(010)-oriented β-Ga2O3 with a hydroxylated surface (terminal OH: 5.8 × 10¹⁴ cm⁻², bridging OH: 5.8 × 10¹⁴ cm⁻²), Al atom (in C4H10AlO; bonded to O and C, and to 3 O of the surface) of the adsorbed product of the step O-H* + AlMe2(OiPr) → O-AlMe(OiPr)* + CH4, surface coverage 0.73 nm⁻²; r2SCAN+rVV10 (remark: the product may have lower forms); internuclear distance of the aluminum-oxygen bond 1.88 Å; internuclear distance of the aluminum-carbon bond 1.99 Å; length of the shortest bond from aluminum to surface oxygen 1.81 Å; d_max(Al–O_surf) 1.99 Å; z coordinate relative to the highest non-hydrogen atom of the slab without adsorbate -0.1 Å
hydroxylated m-ZrO2(001) (7.5 bridging OH/nm²) after adsorption of 0.9 HCl/nm², reaction HCl(g) → HCl(surface, split or whole), lateral cell area of 1.07 nm²; HSE06//r2SCAN+rVV10 (remark: not checked against measurements); ΔEr averaged over coverage from 0 to this value -1.20 eV
polar orthorhombic HfO2 (space group Pca21, orthorhombic), (N_O + N_O) complex, charge +3, spin 1/2, on the O site with 3 Hf at a mean 2.10 Å and the O site with 4 Hf at a mean 2.18 Å, about C1 symmetry, nucleus: Hf with 6 O at 1.96 to 2.35 Å and 2 N at 2.21 to 2.70 Å, 2.7 Å from the atom with the most spin; r2SCAN on HSE06 geometries (remark: the electron may be partly the host's own); spin density integrated over the atom's Voronoi cell 0.032 electrons
amorphous In-Ga mixed oxide with a molar In-to-Ga ratio of 1:2, O atom (bonded to 3 Ga; 2.82 Å from the defect) at an O vacancy holding one H (charge -1; as H on metal; the missing O was bonded to 3 Ga; nearest metals Ga at 2.0 Å, Ga at 2.0 Å, Ga at 2.6 Å, In at 3.2 Å and Ga at 3.3 Å); HSE06 on r2SCAN geometries (remark: such values missed their lab check; a learned potential made the glass; metals trap two of the electrons, and in HSE06 such forms are almost never as stable as charge +1); ¹⁷O quadrupole coupling constant (C_Q) 4.50 MHz
bare Ta(110) slab, C atom (bonded to H, N and C, and to Ta of the surface; C-N 1.40 Å, C-C 1.43 Å, C-surface Ta 2.27 Å) of intact adsorbed pyridine, surface coverage 0.81 nm⁻²; r2SCAN+rVV10; internuclear distance of the carbon-hydrogen bond 1.09 Å; z coordinate relative to the highest non-hydrogen atom of the slab without adsorbate 2.1 Å
titanium oxide (TiO2) (space group P42/mnm, tetragonal), rutile-type structure, shear on (110) along [001], other stresses relaxed; RPBE (remark: past the first instability in r2SCAN); true shear stress τ at γ = 3.5% 3.86 GPa; true shear stress τ at γ = 7% 7.64 GPa; true shear stress τ at γ = 10.5% 11.2 GPa; true shear stress τ at γ = 14% 14.5 GPa; true shear stress τ at γ = 17.5% 17.2 GPa; true shear stress τ at γ = 21% 18.9 GPa
H_i near the a-HfO2/a-Al2O3 interface, 1.1 Å from interface 1 in a-Al2O3, bonded to 1 O for q = +1 and to 1 Al + 1 Hf for q = -1; DFT-HSE06 (remark: one site in one model; shallow levels aren't counted; its depth differs with its charge); thermodynamically stable charge state with EF at the valence band maximum of amorphous HfO2 1 e; most stable charge state when EF lies at the CBM of a-HfO2 -1 e
InAlP2 (P-4m2) doped with cadmium to 6.8×10²⁰ cm⁻³ (6.25% of the aluminum sites), periodically doped ordered alloy, neutral impurities, r2SCAN cell parameters from before doping, excluding SOC; HSE06 on r2SCAN geometries (remark: not checked against measurements); VBM position above EF in the charged, jellium-compensated undoped cell with the same hole count 0.233 eV
gas-phase reaction WF6 + CH3CH2OH → W(CH3CH2O)F5 + HF; ωB97X-D3(BJ); activation entropy at 298 K and 1 bar relative to the separated reactants on the singlet surface -161.8 J/(mol K); zero-point energy correction to the activation enthalpy from separated reactants (singlet pathway) -1.2 kJ/mol
the transition state of the gas-phase silylation Cu(iPr-amd) + Si2Cl6 → Cu(SiCl3) + SiCl3N(C(CH3)(NCH(CH3)2))(CH(CH3)2), singlet path; iPr-amd: N,N'-diisopropylacetamidinate; ωB97X-D3(BJ); breaking Cu–N bond length 1.95 Å; MBO(Cu–N) for the breaking bond 0.55; breaking Si–Si bond length 2.99 Å; Mayer bond-order index for the dissociating Si-Si bond 0.40; r(Cu–Si) for the bond being formed 3.07 Å; Mayer bond order between the bond-forming Cu and Si atoms 0.06
a Ge dangling bond (backed by three Ge) near the interface of HfO2 on Ge(001), 0.6 Å into the Ge from interface 1, the upper (001) face of Ge against HfO2, total charge +1, reaction: Ge-H → bare Ge + H in a nearby bond; DFT-HSE06 (remark: one path at one site in one model; a route with other bond changes is lower; an end point may not be fully relaxed; may include a change elsewhere in the stack; more than one step, with one saddle converged; not checked against measurements); saddle-point energy vs. neutral passivated site plus a hole at EV of Ge 1.97 eV
GaAlAs2 (P-4m2) with Mg on 3.12% of the Al sites (3.4×10²⁰ cm⁻³), ordered alloy, periodic array of neutral dopants, at the undoped r2SCAN lattice, no spin-orbit coupling; TASK on r2SCAN geometries (remark: the same calculation in HSE06 missed its lab check); calculated energy gap change due to doping, between the band edges of host character -0.028 eV
β-Si3N4, Fe_i, q = +2, spin state 2S = 4; r2SCAN + T-matrix (remark: not checked against measurements; the defect's scattering is probably a little low; a charged defect's resonance can depend on the cell's size; leaves out scattering by the defect's spin or reorientation; this method makes the pure crystal's conductivity far too high; rough, as an atom is too loosely held to be harmonic); frequency of the lowest phonon-scattering resonance, sharp or broad, determined from scattering phase shifts 1.5 THz
niobium silicide (NbSi2) (space group P6222, hexagonal), free-standing 1.01 nm diameter [0001] nanowire, Nb12Si24 per period, 36 atoms in total; DFT-r2SCAN (remark: partly reconstructed from the ideal cut; magnetic here, unlike the bulk, perhaps spuriously); mean change in bond length after relaxation, relative to the as-cut structure -0.4 %; maximum internuclear distance across the wire 9.3 Å
polar orthorhombic (Pca21) ZrO2 with In on 6.25% of the cation sites and compensating vacancies on 1.56% of the O sites, (001)-oriented film at 0% epitaxial strain, biaxial, one Zr30In2O63 special quasirandom structure, uniform switching in which polar layers become spacers and vice versa; DFT-PBEsol (remark: the same calculation in r2SCAN+rVV10 missed its lab check; real films switch at far lower fields); intrinsic Ec from the steepest slope of the path (forward) 7.9 MV/cm; backward-switching intrinsic Ec, from the steepest gradient of the energy–polarization path 7.5 MV/cm
gas-phase dissociation Y(NH2)(OEt)2 → Y(NH2)(OEt) + OEt; PBE0-D3(BJ)//ωB97X-D3(BJ) (remark: not checked against measurements; a structure keeps a stray imaginary mode); bond cleavage energy at 0 K 4.55 eV
one Ar atom on free-standing pristine monolayer 1H-WSe2; r2SCAN+rVV10 (remark: bonds of the sheet break open; new bonds form within the sheet); ZPE corr. at the pass-through TS vs. free gas 0.036 eV
amorphous In-Ga mixed oxide with a molar In-to-Ga ratio of 2:1, 14 non-hydroxyl O atoms (those within 4 Å of the defect) at interstitial H (charge +1; as a hydroxyl; nearest metals Ga at 2.4 Å, In at 2.6 Å, Ga at 2.7 Å, In at 2.7 Å and Ga at 2.8 Å); DFT-r2SCAN (remark: not checked against measurements; a learned potential made the glass; without the cell's charged background, about 0.2 eV higher per unit of positive charge); initial-state ⟨EB(defect) − EB(no defect)⟩ for the O 1s level of the same atoms 0.14 eV
the reaction Si3H8* → SiH3SiH2SiH2* + H* on Si-terminated NiSi2(111) precovered with 8.7 Cl per nm², 1.15 nm² cell; rev-vdW-DF2 (remark: this method missed its lab check on clean surfaces' barriers; the surface itself rearranges; the layer rearranges into a higher form than its reference, and a lower one may exist); energy barrier for the surface reaction from the adsorbed initial state 1.58 eV; reverse barrier referenced to the products adsorbed separately 0.82 eV; saddle-point energy with respect to the gaseous reactant 1.21 eV; TS energy shift, covered minus clean surface, gas-referenced 1.00 eV
amorphous Ga-Zn mixed oxide with a molar Ga-to-Zn ratio of 1:1, Ga atom (neighbours O at 1.82, 1.82 and 1.87 Å; H at 1.66 Å; nearest metal Ga at 3.05 Å; 1.66 Å from the defect) at an O vacancy holding one H (charge +1; as H on metal; the missing O was bonded to 2 Ga and 1 Zn; nearest metals Ga at 1.8 Å, Zn at 2.0 Å, Ga at 2.8 Å, Ga at 3.5 Å and Ga at 3.6 Å); HSE06 ΔSCF on r2SCAN geometries (remark: not checked against measurements; a learned potential made the glass; without the cell's charged background, about 0.2 eV higher per unit of positive charge); Ga 2p BE shift vs. mean Ga BE of the defect-free film 0.44 eV
amorphous phase of In-Ga-Zn-O with 2:3:1 cation stoichiometry, Ga atom (neighbours O at 1.82, 1.83, 1.85 and 1.93 Å; nearest metal In at 3.03 Å; 2.91 Å from the defect) at interstitial H (charge +1; as a hydroxyl; nearest metals Ga at 2.4 Å, Ga at 2.5 Å, Ga at 2.9 Å, Ga at 2.9 Å and In at 3.4 Å); HSE06 on r2SCAN geometries (remark: such values missed their lab check; a learned potential made the glass); gallium-71 quadrupolar coupling C_Q 20.0 MHz; quadrupole asymmetry parameter η 0.19
Ti segregated to a substitutional site at the Σ5 (310)[001] STGB in fcc Cu, Ti boundary coverage Γ = 1/(0.20 nm²), extension normal to the boundary at 0 K with the in-plane lattice clamped, bicrystal with 40 sites, least width 3.6 Å and 12 Å between adjacent boundaries; DFT-r2SCAN; largest atomic magnetic moment (at the highest normal stress) 0.9 μB
sapphire (Al2O3), (Mg_Al + La_Al) complex, charge -1, atom: Al with 6 O at 1.79 to 1.99 Å, 2.8 Å from the defect; r2SCAN ΔSCF (remark: such values missed their lab check, which had only other elements); ΔBE(Al 2p) vs. defect-free bulk -0.60 eV; initial-state component of the aluminum 2p XPS chemical shift, referenced to the defect-free host -0.60 eV; final-state term of the Al 2p CLS (referenced to the defect-free bulk) 0.00 eV
amorphous In-Zn mixed oxide with a molar In-to-Zn ratio of 1:5, O atom (neighbours Zn at 2.00 Å (which has 5 O), Zn at 2.02 Å (5 O), Zn at 2.06 Å (4 O), Zn at 2.17 Å (5 O), In at 2.17 Å (6 O)), quenched sample no. 3, free of defects, convolved with a 1 eV broadening function, energies calibrated on the observed peak of ZnO; LAK with a full core hole on r2SCAN geometries (remark: such values missed their lab check; a learned potential made the glass); leading-edge position of the O K-edge XAS at σ_abs = 0.25 Mb 532.01 eV; O K-edge XAS centroid (528–548 eV) 538.82 eV; energy of the 1st of 2 peaks in the oxygen K-edge X-ray absorption spectrum 533.9 eV; O K-edge XAS peak position (peak 2 of 2) 539.3 eV
silicon dangling bond back-bonded to three oxygen atoms near the interface of SiO2 with Si0.75Ge0.25(110) coherently strained to Si, 4.3 Å into the amorphous SiO2 from interface 2, total charge 0, reaction: Si-H + H′2 → Si-H′ + HH′; DFT-HSE06 (remark: one path at one site in one model; this method missed its lab check); forward energy barrier 2.56 eV; reverse reaction barrier 2.45 eV; energy change of the reaction (products minus reactants) 0.11 eV
SnO2(110) (rutile), hydroxylated, with 4.7 terminal OH/nm² and 4.7 bridging OH/nm², O atom (in HO2; bonded to O, and to Sn of the surface; accepting an H bond from O) of the adsorbed product of the step OH* + H2O2 → OOH* + H2O, surface coverage 0.78 nm⁻²; PBEsol ΔSCF on r2SCAN+rVV10 geometries (remark: its lab check passed, but had no case like this; the product may have lower forms); binding energy Eb of the oxygen 1s level with respect to the vacuum level of the surface without adsorbates (calibrated to one measured line) 537.32 eV; ΔBE(O 1s) vs. the substrate peak 1.38 eV
aluminum nitride (AlN), (Va_Al + Zr_Al) complex, charge -2, atom: N with 3 Al at 1.78 to 1.80 Å, 2.1 Å from the defect; HSE06 ΔSCF on r2SCAN geometries (remark: such values missed their lab check); ΔBE(N 1s) vs. defect-free bulk -2.69 eV
surface reaction SiH3CH3(a) → CH3(a) + SiH3(a) on Si-terminated Mo3Si(110) with F preadsorbed at 17.7 atoms nm⁻², simulation cell of 1.35 nm² in the surface plane; r2SCAN+rVV10//rev-vdW-DF2 (remark: the same calculation in rev-vdW-DF2 missed its lab check on clean surfaces' barriers; the surface itself rearranges; the layer rearranges into a higher form than its reference, and a lower one may exist; only an estimate, as no saddle converged; it binds differently on the clean surface); TS energy shift, covered minus clean surface, gas-referenced 5.13 eV
amorphous phase of In-Ga-Zn-O with 2:1:3 cation stoichiometry, mean spectrum of 8 random O atoms, quenched sample no. 5, free of defects, convolved with a 1 eV broadening function, energies calibrated on the observed peak of ZnO; r2SCAN with half a core hole (remark: such values missed their lab check; a learned potential made the glass); leading-edge position of the O K-edge XAS at σ_abs = 0.25 Mb 532.07 eV; O K-edge XAS centroid (528–548 eV) 538.85 eV; energy of the 1st of 2 peaks in the oxygen K-edge X-ray absorption spectrum 534.8 eV; O K-edge XAS peak position (peak 2 of 2) 537.9 eV
amorphous Ga-Zn mixed oxide with a molar Ga-to-Zn ratio of 1:5, O atom (bonded to 2 Ga and 1 Zn; 2.55 Å from the defect) at an O vacancy with one H 2.5 Å away (charge -1; as H on metal; the missing O was bonded to 1 Ga and 3 Zn; the metals nearest to the vacant site are Ga at 1.6 Å, Zn at 1.6 Å, Zn at 1.7 Å, Zn at 2.5 Å and Ga at 3.2 Å); LAK on r2SCAN geometries (remark: such values missed their lab check; a learned potential made the glass; metals trap two of the electrons, and in HSE06 such forms are almost never as stable as charge +1); ¹⁷O quadrupole coupling constant (C_Q) 4.96 MHz
C(111):F diamond surface, one F per top C atom, etch step (*C)3CF + F(g) → (*C)2CF2 + *C• (F• breaking the C-C back bond), lateral cell area of 0.88 nm²; transition-state theory on RPBE//r2SCAN+rVV10 (remark: r2SCAN+rVV10 missed its lab check on barriers; semilocal DFT tends to lower or remove radicals' barriers); log10 r (r in s⁻¹ per free site) from the gas phase at 1 Torr, 25 °C -96.3; log10 r (r in s⁻¹ per free site) from the gas phase at 1 Torr, 250 °C -53.3; log10 r (r in s⁻¹ per free site) from the gas phase at 1 Torr, 600 °C -30.3
zinc oxide (ZnO), (Va_O + Ag_Zn) complex, net spin moment: 1 μB for charge 0, 0 μB for charge -1; DFT-r2SCAN (remark: one charge is never the lowest (negative U); from an extrapolated curve; such barriers missed their lab check, and real ones can be far lower); classical hole capture barrier at charge -1 from the configuration coordinate diagram 0.02 eV